Computed values

compound; system; functional; ⁶⁹Ga quadrupole coupling constant [MHz]; η_Q; spin-up minus spin-down electron count in the atom's Voronoi cell [electrons]; l = 0 projected spin population in the atom's PAW sphere [electrons]; N_p↑ − N_p↓ in the atom's PAW sphere [electrons]; integrated d spin density inside the atomic PAW sphere [electrons]
GaN; nitrogen self-interstitial (Nᵢ), charge +2, spin 1/2, about C1 symmetry, nucleus: Ga with 4 N at 1.88 to 2.05 Å, 2.7 Å from the atom with the most spin; HSE06 hybrid DFT; 70.5; 0.11; 0.031; 0.004; 0.027; 0.009